{"formula": "SnGeS3Se", "sg": "P3m1", "case": "2 + 2 superlattice", "xc": "optB88-vdW", "formation energy from the elements [eV per atom]": -0.30}
{"formula": "Na2Bi2S3Te", "sg": "Cm", "xc": "MS2", "remark": "doubtful: it includes the strain energy of another functional's geometry", "formation energy from the elements [eV per atom]": -0.72}
{"formula": "Cs2LiBi", "sg": "Cmcm", "xc": "PET-MAD-S 1.6 (machine-learned potential)", "formation energy from the elements [eV per atom]": -0.55}
{"formula": "ordered K0.5Na0.5LiTe", "sg": "Pccm", "case": "superlattice with a 2 + 2 repeat", "xc": "DFT-PBEsol", "formation energy from the elements [eV per atom]": -1.02}
{"formula": "ZnAgMn6CN", "sg": "P4/mmm", "case": "superlattice with a 2 + 2 repeat", "xc": "DFT-PBEsol", "formation energy from the elements [eV per atom]": -0.09}
{"formula": "ordered Si0.5Ge0.5S2", "sg": "Pbcm", "case": "superlattice with a 2 + 2 repeat", "xc": "DFT (LDA)", "formation energy from the elements [eV per atom]": -0.56}
{"formula": "In6PNAs4", "sg": "Pmm2", "case": "superlattice with a 1 + 1 repeat", "xc": "SevenNet-l3i5 (machine-learned potential)", "formation energy from the elements [eV per atom]": -0.12}
{"formula": "scandium gallium oxide ScGaO3", "sg": "P63/mmc", "xc": "WC", "formation energy from the elements [eV per atom]": -2.75}
{"formula": "tetragonal WO3", "sg": "P4/nmm", "xc": "DFT-PBEsol", "formation energy from the elements [eV per atom]": -2.21, "lab value": "WO3 (phase not stated): formation enthalpy -836.8 kJ/mol (298 K, nonstoichiometric compound)"}
{"formula": "ordered Hf0.5Zr0.5O2", "sg": "Pc", "xc": "DFT-PBEsol", "remark": "doubtful: it includes the strain energy of another functional's geometry", "formation energy from the elements [eV per atom]": -3.62}
{"formula": "Zn3Mg3SSe5", "sg": "Cm", "case": "superlattice with a 2 + 2 repeat", "xc": "DFT-r2SCAN", "formation energy from the elements [eV per atom]": -1.17}
{"formula": "zirconium tungsten nitride ZrWN2", "sg": "P-6m2", "xc": "DFT-PBEsol", "remark": "doubtful: it includes the strain energy of another functional's geometry", "formation energy from the elements [eV per atom]": -1.11}
{"formula": "wurtzite AlSb", "xc": "DFT-PBE", "formation energy from the elements [eV per atom]": -0.17, "lab value": "AlSb (zincblende, F-43m): formation enthalpy -50.4 kJ/mol (298.15 K)"}
{"formula": "intermetallic Mg2AuAgZn2", "sg": "P-6m2", "xc": "MACE-MPA-0 (machine-learned potential)", "formation energy from the elements [eV per atom]": -0.26}
{"formula": "Cd2Mn2AsPI2", "sg": "P3m1", "case": "superlattice with a 2 + 2 repeat", "xc": "DFT (LDA)", "remark": "doubtful: it includes the strain energy of another functional's geometry", "formation energy from the elements [eV per atom]": 0.06}
{"formula": "LiInAu2B4C4", "sg": "P-3m1", "case": "2 + 2 superlattice", "xc": "vdW-DF-cx", "remark": "doubtful: it includes the strain energy of another functional's geometry", "formation energy from the elements [eV per atom]": 0.31}
{"formula": "tantalum niobium nitride TaNb5N6", "sg": "P-62m", "xc": "DFT-PBE", "remark": "doubtful: it includes the strain energy of another functional's geometry", "formation energy from the elements [eV per atom]": -1.21}
{"formula": "Fe2SbTe", "sg": "P-6m2", "xc": "DFT (LDA)", "remark": "doubtful: it includes the strain energy of another functional's geometry", "formation energy from the elements [eV per atom]": -0.02}
{"formula": "yttrium gallium scandium nitride YGaSc4N6", "sg": "P2/c", "case": "superlattice with a 2 + 2 repeat", "xc": "MACE-MPA-0 (machine-learned potential)", "formation energy from the elements [eV per atom]": -1.54}
{"formula": "Ag4CoCuSn2", "sg": "Pm", "case": "2 + 2 superlattice", "xc": "DFT-PBEsol", "formation energy from the elements [eV per atom]": 0.09}
{"formula": "BiTeF", "sg": "P63mc", "xc": "DFT-r2SCAN", "formation energy from the elements [eV per atom]": -1.20}
{"formula": "intermetallic Co2AgPd", "sg": "P-6m2", "case": "superlattice with a 1 + 1 repeat", "xc": "PET-OMat-S (machine-learned potential)", "formation energy from the elements [eV per atom]": 0.27}
{"formula": "scandium gallium aluminum nitride ScGaAlN3", "sg": "I4mm", "xc": "DFT-PBEsol", "formation energy from the elements [eV per atom]": -1.14}
{"formula": "cesium lanthanum zirconium oxide CsLaZr2O6", "sg": "Amm2", "xc": "DFT-r2SCAN", "formation energy from the elements [eV per atom]": -3.43}